Computed values

Crystal	System	Functional	Remark	Result
bare a-InGaZnO4	surface Zn atom (bonded to 3 O, and to O of the adsorbate; 1.8 Å below the adsorbate-free surface's top heavy atom) beside intact adsorbed dicobalt hexacarbonyl tert-butylacetylene, adsorption density 0.86 nm⁻²	PBEsol ΔSCF on r2SCAN+rVV10 geometries	its lab check passed, but had no case like this; one small patch, and a learned potential made the glass; its calibration, in a metal, may not carry over	Zn 2p3/2 binding energy (referenced to the vacuum level of the adsorbate-free surface, calibrated to one measured line) 1027.58 eV
clean CoSi2(111) with the surface stacking sequence Si/Co/Si	Zn atom (in C2H5Zn; bonded to C, and to 3 Si and 2 Co of the surface) of reacted ZnEt2 (split into C2H5Zn (on Co and Si) and C2H5 (on Si)), adsorption density 0.91 nm⁻²	r2SCAN ΔSCF on r2SCAN+rVV10 geometries	its lab check passed, but had no case like this; its calibration, in a metal, may not carry over; other products may be lower	EB(Zn 2p3/2) (EF = 0, calibrated to one experimental line) 1020.81 eV
hydroxylated wurtzite ZnO(0001) (5.6 bridging OH/nm²)	surface Zn atom (bonded to 4 O; 1.3 Å below the adsorbate-free surface's top heavy atom; one of 2 alike) beside intact adsorbed EtOH, adsorption density 0.92 nm⁻²	r2SCAN ΔSCF on r2SCAN+rVV10 geometries	the slab has an unscreened polarization field; the slab's own field lowers the top's lines by roughly 0.2 eV against the substrate's; its calibration, in a metal, may not carry over; at best metastable, as a reacted form is lower; a bond of the surface opens	Zn 2p3/2 binding energy (referenced to the vacuum level of the adsorbate-free surface, calibrated to one measured line) 1024.55 eV
bare (110)-oriented molybdenum surface	Zn atom (in C2H5Zn; bonded to C, and to 3 Mo of the surface) of the adsorbed product of the step ZnEt2 → ZnEt* + Et*, adsorption density 0.89 nm⁻²	RPBE ΔSCF on r2SCAN+rVV10 geometries	its lab check passed, but had no case like this; its calibration, in a metal, may not carry over; the product may have lower forms	EB(Zn 2p3/2) (EF = 0, calibrated to one experimental line) 1020.99 eV
bare (111)-oriented copper surface	Zn atom (in ClZn; bonded to Cl, and to 3 Cu of the surface) of reacted ZnCl2 (split into ClZn (on Cu) and Cl (on Cu)), adsorption density 1.14 nm⁻²	r2SCAN ΔSCF on r2SCAN+rVV10 geometries	its lab check passed, but had no case like this; its calibration, in a metal, may not carry over; other products may be lower	EB(Zn 2p3/2) (EF = 0, calibrated to one experimental line) 1021.40 eV
bare (111)-oriented iridium surface	Zn atom (bonded to 3 Ir of the surface) of the adsorbed product of the step ZnEt* → Zn* + Et* (earlier: ZnEt2 dissociates at its bond to Et), adsorption density 0.98 nm⁻²	r2SCAN ΔSCF on r2SCAN+rVV10 geometries	its lab check passed, but had no case like this; its calibration, in a metal, may not carry over; the product may have lower forms	EB(Zn 2p3/2) (EF = 0, calibrated to one experimental line) 1021.06 eV
gaseous diethylzinc (ZnEt2)	Zn atom (bonded to 2 C), isolated-molecule calculation	r2SCAN ΔSCF on r2SCAN+rVV10 geometries	its lab check passed, but lacked some of these elements; its calibration, in a metal, may not carry over	vacuum-referenced Zn 2p3/2 core-level binding energy calibrated against one experimental peak 1028.42 eV
bare zinc-blende ZnS(110)	surface Zn atom (bonded to 4 S; 2.0 Å below the surface's top heavy atom; one of 6 alike)	r2SCAN ΔSCF on r2SCAN+rVV10 geometries	its lab check passed, but had no case like this; its calibration, in a metal, may not carry over	vacuum-referenced Zn 2p3/2 core-level binding energy calibrated against one experimental peak 1027.29 eV